Calculated properties

crystal; case; theory; remark; n_s(defect) − n_s(no defect) within the same atom's sphere
amorphous In-Ga-Zn oxide (In:Ga:Zn = 5:1:3); "Ga atom (with a share of the trapped electrons; neighbours O at 1.81, 1.86 and 1.89 Å; nearest metal In at 2.66 Å; 2.52 Å from the defect) at an O vacancy holding one H (charge -1; as H on metal; the missing O was bonded to 1 In, 1 Ga and 1 Zn; nearest metals Zn at 1.5 Å, In at 2.1 Å, Ga at 2.5 Å, Zn at 3.3 Å and Zn at 3.4 Å)"; r2SCAN; "a learned potential made the glass; it may ionize in a larger cell; metals trap two of the electrons, and in HSE06 such forms are almost never as stable as charge +1"; 0.07
amorphous InGaZnO4 (a-InGaZnO4); "Ga atom (with a share of the trapped electrons; neighbours O at 1.84, 1.97 and 2.02 Å; nearest metal Zn at 2.58 Å; 1.48 Å from the defect) at an O vacancy with one H 2.3 Å away (charge -1; as H on metal; the missing O was bonded to 1 In and 2 Ga; the metals nearest to the vacant site are Ga at 1.5 Å, Zn at 1.6 Å, Zn at 2.3 Å, Ga at 2.5 Å and Ga at 3.0 Å)"; r2SCAN; "a learned potential made the glass; metals trap two of the electrons, and in HSE06 such forms are almost never as stable as charge +1"; 0.13
amorphous In-Ga-Zn oxide (In:Ga:Zn = 3:1:2); "Ga atom (with a share of the trapped electrons; neighbours O at 1.90, 1.91 and 1.92 Å; nearest metal In at 2.63 Å; 1.53 Å from the defect) at an O vacancy with one H 2.8 Å away (charge -1; as H on metal; the missing O was bonded to 1 In, 1 Ga and 2 Zn; the metals nearest to the vacant site are Ga at 1.5 Å, In at 1.8 Å, Zn at 2.7 Å, Zn at 2.9 Å and Zn at 3.0 Å)"; r2SCAN; "a learned potential made the glass; it may ionize in a larger cell; metals trap two of the electrons, and in HSE06 such forms are almost never as stable as charge +1"; 0.13
amorphous Ga-Zn-O with Ga:Zn = 1:2; "Zn atom (with a share of the trapped electrons; neighbours O at 1.93, 2.02 and 2.17 Å; nearest metal Zn at 2.43 Å; 1.61 Å from the defect) at an O vacancy with one H 2.6 Å away (charge -1; as H on metal; the missing O was bonded to 4 Zn; the metals nearest to the vacant site are Zn at 1.5 Å, Zn at 1.6 Å, Zn at 1.8 Å, Zn at 2.1 Å and Zn at 3.5 Å)"; r2SCAN; "a learned potential made the glass; metals trap two of the electrons, and in HSE06 such forms are almost never as stable as charge +1"; 0.07
amorphous InGaZnO_x (In/Ga/Zn molar ratio 3/2/1); "In atom (with a share of the trapped electrons; neighbours O at 2.27, 2.29, 2.31 and 2.42 Å; nearest metal Ga at 2.85 Å; 1.67 Å from the defect) at an O vacancy holding one H (charge -1; as H on metal; the missing O was bonded to 1 In, 1 Ga and 1 Zn; nearest metals In at 1.7 Å, Ga at 1.8 Å, Ga at 2.7 Å, Ga at 3.1 Å and In at 3.7 Å)"; r2SCAN; "a learned potential made the glass; metals trap two of the electrons, and in HSE06 such forms are almost never as stable as charge +1; includes a lasting rearrangement of the glass"; 0.21
amorphous In-Zn-O with In:Zn = 2:1; "In atom (with a share of the trapped electrons; neighbours O at 2.13, 2.13 and 2.33 Å; H at 2.24 Å; nearest metal In at 2.73 Å; 1.71 Å from the defect) at an O vacancy holding one H (charge -1; as H on metal; the missing O was bonded to 3 In; nearest metals In at 1.7 Å, In at 2.3 Å, In at 2.5 Å, In at 3.0 Å and In at 3.0 Å)"; r2SCAN; "a learned potential made the glass; the structure isn't a minimum in HSE06; it may ionize in a larger cell; metals trap two of the electrons, and in HSE06 such forms are almost never as stable as charge +1"; 0.15
amorphous In-Zn oxide (In:Zn = 1:5); "Zn atom (with a share of the trapped electrons; neighbours O at 1.91 and 2.03 Å; nearest metal Zn at 2.34 Å; 2.6 Å from the defect) at interstitial H (charge -1; as a hydroxyl; nearest metals Zn at 2.3 Å, Zn at 2.3 Å, Zn at 2.6 Å, In at 2.6 Å and In at 2.6 Å)"; r2SCAN; "a learned potential made the glass; metals trap two of the electrons, and in HSE06 such forms are almost never as stable as charge +1"; 0.15
amorphous Ga-Zn-O with Ga:Zn = 1:5; "Ga atom (with a share of the trapped electrons; neighbours O at 1.91, 1.93 and 1.94 Å; nearest metal Zn at 2.54 Å; 1.44 Å from the defect) at an O vacancy with one H 2.1 Å away (charge -1; as H on metal; the missing O was bonded to 1 Ga and 2 Zn; the metals nearest to the vacant site are Ga at 1.4 Å, Zn at 1.7 Å, Zn at 1.7 Å, Zn at 2.9 Å and Ga at 3.2 Å)"; r2SCAN; "a learned potential made the glass; metals trap two of the electrons, and in HSE06 such forms are almost never as stable as charge +1"; 0.10
amorphous In-Ga-Zn oxide (In:Ga:Zn = 2:1:1); "In atom (with a share of the trapped electrons; neighbours O at 2.17, 2.20, 2.22, 2.24 and 2.32 Å; nearest metal In at 2.78 Å; 3.2 Å from the defect) at interstitial H (charge -1; as a hydroxyl; nearest metals In at 2.4 Å, Ga at 2.5 Å, In at 2.8 Å, In at 2.8 Å and In at 3.2 Å)"; r2SCAN; "a learned potential made the glass; it may ionize in a larger cell; metals trap two of the electrons, and in HSE06 such forms are almost never as stable as charge +1; includes a lasting rearrangement of the glass"; 0.10